Computed values

CSiTa$_2$ [Immm, no. 71] by r2SCAN+SOC -> near-Fermi-level density of states (DOS, window half-width ≈ 0.2 eV) 0.246 states/eV per atom, average Fermi velocity 5.486 10⁵ m/s
Co$_2$GeNiSi$_2$ [P4mm, no. 99], with the lattice vectors of RuCo$_2$GeSi$_2$ by GGA-PBEsol -> near-Fermi-level density of states (DOS, window half-width ≈ 0.2 eV) 0.667 states/eV per atom, spin polarisation of the electronic states near the Fermi level -19.99 %, largest local spin magnetic moment μ$_{spin}$ 0.251 μB
HfSe$_3$TeZr [P3m1, no. 156], ε$_{biax}$ = -1% in the (0001) plane by r²SCAN -> near-Fermi-level density of states (DOS, window half-width ≈ 0.2 eV) 0.155 states/eV per atom
Hf$_2$SSe$_2$Te [P3m1, no. 156], with the lattice vectors of Ge$_2$SSe$_2$Te by HSE12s -> near-Fermi-level density of states (DOS, window half-width ≈ 0.2 eV) 0.183 states/eV per atom
CrGe [P2$_1$3, no. 198], ε$_{biax}$ = +1.5% in the (001) plane by HSE -> near-Fermi-level density of states (DOS, window half-width ≈ 0.2 eV) 0.506 states/eV per atom, spin polarisation of the electronic states near the Fermi level -27.87 %, largest local spin magnetic moment μ$_{spin}$ 3.616 μB
F$_6$NNiO$_2$ [Cmmm, no. 65], pressurized to 1.5 GPa by r2SCAN+D3(BJ) -> near-Fermi-level density of states (DOS, window half-width ≈ 0.2 eV) 0.554 states/eV per atom, spin polarisation of the electronic states near the Fermi level -96.40 %, largest local spin magnetic moment μ$_{spin}$ 0.352 μB
GaIrRhSc [F-43m, no. 216] by r²SCAN -> near-Fermi-level density of states (DOS, window half-width ≈ 0.2 eV) 0.152 states/eV per atom, average Fermi velocity 4.743 10⁵ m/s
Hf$_2$IrMg [Fm-3m, no. 225] by r2SCAN+SOC -> near-Fermi-level density of states (DOS, window half-width ≈ 0.2 eV) 0.812 states/eV per atom, average Fermi velocity 2.543 10⁵ m/s
CHf$_2$Sn [R-3m, no. 166] by optB86b-vdW -> near-Fermi-level density of states (DOS, window half-width ≈ 0.2 eV) 0.475 states/eV per atom, average Fermi velocity 5.353 10⁵ m/s
Cu$_2$SnTe$_3$ [Imm2, no. 44], pressurized to 1.5 GPa by optB86b-vdW -> near-Fermi-level density of states (DOS, window half-width ≈ 0.2 eV) 0.126 states/eV per atom
CNb$_2$ [P4$_2$/mnm, no. 136] by GGA-PBEsol -> near-Fermi-level density of states (DOS, window half-width ≈ 0.2 eV) 0.524 states/eV per atom, Drude plasma energy ħω_p averaged over directions 4.822 eV, ω$_p$ (basal plane) 4.749 eV, ω$_p$ ∥ c 4.964 eV, directionally averaged resistivity–mean free path product 10.73 10⁻¹⁶ Ω m², ρλ perpendicular to the c-axis 11.03 10⁻¹⁶ Ω m²
Ba$_2$CuNTi [P4/mmm, no. 123] by PBEsol+SOC -> near-Fermi-level density of states (DOS, window half-width ≈ 0.2 eV) 0.872 states/eV per atom
RuSn2 [I4/mcm], +0.8% biaxial strain in the (100) plane by r2SCAN-L -> near-Fermi-level density of states (DOS, window half-width ≈ 0.2 eV) 0.622 states/eV per atom
Cd5Cu [P4/mmm] by r2SCAN+D4+SOC -> near-Fermi-level density of states (DOS, window half-width ≈ 0.2 eV) 0.348 states/eV per atom
Au$_5$Ca [F-43m, no. 216] by r²SCAN -> near-Fermi-level density of states (DOS, window half-width ≈ 0.2 eV) 0.318 states/eV per atom, Drude plasma energy ħω_p averaged over directions 4.530 eV, directionally averaged resistivity–mean free path product 19.76 10⁻¹⁶ Ω m²
Hf2TiC3 [I4/mmm], on the lattice of Ta2TiC3 by GGA-PBEsol -> near-Fermi-level density of states (DOS, window half-width ≈ 0.2 eV) 0.129 states/eV per atom
Heusler TiPd2Sn [Fm-3m] by r2SCAN-L -> near-Fermi-level density of states (DOS, window half-width ≈ 0.2 eV) 0.622 states/eV per atom, average Fermi velocity 3.421 10⁵ m/s
AgB$_2$Ti$_2$ [Cmmm, no. 65] by TM -> near-Fermi-level density of states (DOS, window half-width ≈ 0.2 eV) 0.497 states/eV per atom
alpha-VIr [Cmmm], -2.4% uniaxial strain along [010] by WC -> near-Fermi-level density of states (DOS, window half-width ≈ 0.2 eV) 0.644 states/eV per atom, average Fermi velocity 2.878 10⁵ m/s
C$_2$Nb$_2$V [Immm, no. 71] by r2SCAN+SOC -> near-Fermi-level density of states (DOS, window half-width ≈ 0.2 eV) 0.441 states/eV per atom
Ge$_2$Rh$_4$Zn [P4/mmm, no. 123] by vdW-DF3-opt2 -> near-Fermi-level density of states (DOS, window half-width ≈ 0.2 eV) 0.327 states/eV per atom
Ga$_3$Ti$_2$Zn [R-3m, no. 166] by HSE12s+SOC -> near-Fermi-level density of states (DOS, window half-width ≈ 0.2 eV) 0.431 states/eV per atom
CuNiTa [P6$_3$/mmc, no. 194] by r²SCAN -> near-Fermi-level density of states (DOS, window half-width ≈ 0.2 eV) 0.674 states/eV per atom, Drude plasma energy ħω_p averaged over directions 5.042 eV, ω$_p$ (basal plane) 4.055 eV, ω$_p$ ∥ c 6.586 eV, directionally averaged resistivity–mean free path product 9.000 10⁻¹⁶ Ω m², ρλ perpendicular to the c-axis 11.98 10⁻¹⁶ Ω m²
LaAlSi2 [P-3m1] by LDA -> near-Fermi-level density of states (DOS, window half-width ≈ 0.2 eV) 0.324 states/eV per atom